Within PBEsol, a (111) surface slab of Co (thickness t ≈ 8 Å) is found to have a N(E) within ~0.2 eV of EF of 0.781 states/eV per atom, a degree of spin polarisation around EF of -61.93 % and a maximum site-projected spin moment of 1.672 μB. Within PBEsol, CaC2-type LuC2 (I4/mmm) is found to have a N(E) within ~0.2 eV of EF of 0.230 states/eV per atom and an average Fermi velocity of 10.27 10⁵ m/s. The (001) surface of B33 ZrNi (Cmcm) (10.2 Å film) was studied in revPBE, where its N(E) within ~0.2 eV of EF equals 0.851 states/eV per atom. The (10-10) surface of CoNi2Si6 (P-3m1) (6.6 Å film) was studied in PBE, where its N(E) within ~0.2 eV of EF equals 0.542 states/eV per atom. Within PBEsol, a sheet of NbWMoS6 (Cm) (2 layers) is found to have a N(E) within ~0.2 eV of EF of 0.378 states/eV per atom. TiSn2SSe5 (Cm) was studied in PBE+D3(BJ), where its N(E) within ~0.2 eV of EF equals 0.254 states/eV per atom. Within r2SCAN, the CaCd3 (111) surface (Pm-3m) (film thickness 13.2 Å) (remark: doubtful) is found to have a N(E) within ~0.2 eV of EF of 0.485 states/eV per atom. The (11-20) surface of AlCu (P-6m2) (8.4 Å film) was studied in PBEsol, where its N(E) within ~0.2 eV of EF equals 0.386 states/eV per atom. Within PBE+D3(BJ), the (101) surface of CuO (P42/mmc) (5.0 Å film) is found to have a N(E) within ~0.2 eV of EF of 0.651 states/eV per atom. Within PBE, the B27 TiSi (001) surface (film thickness 9.9 Å) is found to have a N(E) within ~0.2 eV of EF of 0.856 states/eV per atom. the orthorhombic NiGe (001) surface (film thickness 8.8 Å) was studied in PBE, where its N(E) within ~0.2 eV of EF equals 0.506 states/eV per atom. Within vdW-DF-C09, the (11-20) surface of Sn2Si3C2Ge3 (R3m) (7.4 Å film) is found to have a N(E) within ~0.2 eV of EF of 0.296 states/eV per atom. A 2D sheet of YCBr (C2/m) (1 ML) was studied in vdW-DF-cx, where its N(E) within ~0.2 eV of EF equals 0.263 states/eV per atom. Within PBEsol, the Heusler LiPd2Ga (110) surface (Fm-3m) (film thickness 10.5 Å) is found to have a N(E) within ~0.2 eV of EF of 0.349 states/eV per atom. the TiNi2Al (110) surface (Fm-3m) (film thickness 6.3 Å) was studied in r2SCAN, where its N(E) within ~0.2 eV of EF equals 0.558 states/eV per atom. Within optB88-vdW, the HfTiVN3 (010) surface (Imm2) (film thickness 8.7 Å) is found to have a N(E) within ~0.2 eV of EF of 0.568 states/eV per atom and a degree of spin polarisation around EF of 11.81 %. Within r2SCAN, Ir4Pd (C2/m) is found to have a N(E) within ~0.2 eV of EF of 1.113 states/eV per atom. the CoAl2 (001) surface (P2/m) (film thickness 12.7 Å) was studied in LDA, where its N(E) within ~0.2 eV of EF equals 0.600 states/eV per atom. A (110) surface slab of Au (roughly 9 Å in thickness, outermost Au sites occupied by Ag) was studied in PBE, where its N(E) within ~0.2 eV of EF equals 0.324 states/eV per atom. the rutile-type RuO2 (001) surface (film thickness 6.2 Å) was studied in PBE, where its N(E) within ~0.2 eV of EF equals 0.562 states/eV per atom. the AgIn (11-20) surface (P-6m2) (film thickness 6.4 Å) was studied in LDA (remark: doubtful), where its N(E) within ~0.2 eV of EF equals 0.401 states/eV per atom. GeSi2C2Sn (I-4m2) was studied in PBEsol, where its N(E) within ~0.2 eV of EF equals 0.186 states/eV per atom. the BaSrSi4 (100) surface (I-4m2) (film thickness 4.5 Å) was studied in PBEsol, where its N(E) within ~0.2 eV of EF equals 0.594 states/eV per atom. Within r2SCAN, MoGeSi (I4mm) is found to have a N(E) within ~0.2 eV of EF of 0.086 states/eV per atom.